Simulation summary

gas-phase reaction GaHMe2 → GaMe2 + H by a collision-limit estimate on r²SCAN-D4//PBE0-D3(BJ) (remark: not checked against measurements) => upper-limit estimate of log10(k_∞ / s⁻¹) at T = 200 °C -19.4, upper-limit estimate of log10(k_∞ / s⁻¹) at T = 300 °C -13.1, upper-limit estimate of log10(k_∞ / s⁻¹) at T = 400 °C -8.7
silicon carbodiimide nitride [Aea2], Ge replacing C by DFT (r2SCAN) (remark: this charge state isn't settled) => d_NN(Ge–N) at q = -4 1.82 angstrom, off-center distance of the Ge dopant, charge state -4 1.43 angstrom
underdense amorphous InGaZnO4 of density 5.53 g/cm³, In atom (neighbours O at 2.05, 2.09, 2.13, 2.16 and 2.26 Å; nearest metal Ga at 3.25 Å; 4.47 Å from the defect) at an O vacancy (charge +1; the missing O was bonded to 2 In and 1 Ga; nearest metals Ga at 1.9 Å, In at 1.9 Å, In at 2.5 Å, Zn at 3.2 Å and In at 3.5 Å) by HSE06 on r²SCAN geometries (remark: not checked against measurements; a learned potential made the glass; this method's Ga and In couplings were 30 to 70% too small in two measured radicals; the isotropic part lacks core polarization; this form is never the stable one in HSE06) => Fermi contact term for ¹¹⁵In 74.9 MHz, ¹¹⁵In hyperfine interaction along the principal axis of weakest coupling 71.5 MHz, middle eigenvalue of the In-115 hyperfine matrix (ordered by magnitude) 71.8 MHz, ¹¹⁵In hyperfine coupling tensor principal component (largest in magnitude) 81.2 MHz
originally bare (0001) face of alpha-Al2O3 with 0.7 oxygen atoms removed per square nanometer and 2 Br put in place of each, reaction O(surface) + 2 HBr(g) → 2 Br(surface) + H2O(g), 1.37 nm² cell by r²SCAN+rVV10 (remark: not checked against measurements) => cumulative average reaction energy up to this coverage, starting from zero -1.66 eV
gaseous NI3 by PBE0-D3(BJ) => N-I bond length (central atom to ligand) 2.088 angstrom, intrinsic atomic orbital charge on the central N -0.69 e, net Bader charge on the N center -0.89 e
isolated neutral Cr–In atom pair, lowest electronic state found, relative to the separate atoms by scalar-relativistic r²SCAN (remark: not checked against measurements) => V(r = 0.6 Å) 1046.2 eV, V(r = 0.7 Å) 591.7 eV, V(r = 0.8 Å) 357.2 eV, V(r = 0.9 Å) 227.8 eV, V(r = 1 Å) 150.7 eV, V(r = 1.1 Å) 101.5 eV
scission of chemisorbed Si3H8 into adsorbed SiH3SiH2SiH2 and adsorbed H on CsCl-type RuSi(110) with Ru/Si termination by rev-vdW-DF2 (remark: this method missed its lab check; the surface itself rearranges; it probably has a faster way to split) => transition-state level on the energy profile, with the gas-phase reactant as zero -3.13 eV
N on Mo's site in free-standing monolayer MoSi2N4 by r²SCAN+rVV10+SOC (remark: such values missed their lab check) => E(−/2−) - E_VBM 2.17 eV, E_CBM - E(−/2−) -0.27 eV, (-1/-2) charge transition level relative to the vacuum level -3.30 eV
one Cu atom adsorbed on W(110) containing 25 at.% Cu in the topmost layer by transition-state theory on PBEsol with r²SCAN+rVV10's prefactor (remark: not checked against measurements; the added element's arrangement is assumed; the prefactor is assumed, and may be tenfold off) => per-path rate constant for adatom exchange with a surface atom at 25 °C 0.11 s⁻¹, per-path rate constant for adatom exchange with a surface atom at 100 °C 52 s⁻¹, per-path rate constant for adatom exchange with a surface atom at 250 °C 60000 s⁻¹, per-path rate constant for adatom exchange with a surface atom at 400 °C 3e+06 s⁻¹
NF3 adsorption complex on an amorphous SiO2 surface carrying Si-CH3 groups (4.1 groups/nm²), coverage 0.69 per nm², intact by r²SCAN+rVV10 (remark: not checked against measurements; one small patch, and a learned potential made the glass; at best metastable, as a reacted form is lower in r2SCAN+rVV10) => E_ad (negative values indicate attraction to the surface) -0.34 eV
clean GaN(000-1)-(2×2) surface with Ga adatoms, neutral Be atom on Ga's site, 1.05 nm² cell by r²SCAN+rVV10 (remark: the polar slab has an unscreened field) => mean length of the Be atom's bonds to the host (in an adatom's place) 1.74 Å, mean Be–host bond length with Be one atomic layer below the topmost layer 1.78 angstrom, mean length of the Be atom's bonds to the host (in the fourth atomic layer) 1.81 Å, average bond length between a Be atom in the sixth atomic layer and its host neighbors 1.82 angstrom
Ta single atom + V_Se(top) in free-standing GaSe monolayer by r²SCAN+rVV10 (remark: not checked against measurements; the atom pulls one of the sheet's from its place; leaving the opening costs more) => ΔE‡ for passage through the sheet from the most stable site 2.31 eV
rearranged form of fluorinated β-Ga2O3(010), with terminal F and bridging F, after adsorbing 1.5 HF per nm², removal of one surface atom as H2O(g), 1.37 nm² cell by HSE06//r²SCAN+rVV10 (remark: not checked against measurements; a rebuilt layer, which a real surface needn't reach; an upper bound) => ΔE_rem (minimum over sites found, any ligands supplied by the surface) 1.39 eV
Ru(CO)4(ads) → Ru(CO)3(ads) + CO(ads) on Ru(0001) by rev-vdW-DF2 (remark: this method missed its lab check; it probably has a faster way to split; an earlier saddle may be higher) => E_a from the adsorbed reactant 0.24 eV, transition-state level on the energy profile, with the gas-phase reactant as zero -3.94 eV
the gas-phase dissociation CHFClBr → CFClBr + H by PBE0-D3(BJ)//ωB97X-D3(BJ) (remark: not checked against measurements) => BDE(0 K) 3.92 eV
one Pd atom on free-standing monolayer 1T-TiS2 with one S vacancy in the upper face, where it lands from above by r²SCAN+rVV10 (remark: this method missed its lab check) => z − z_mid, with z_mid the mid-plane of the sheet 1.53 angstrom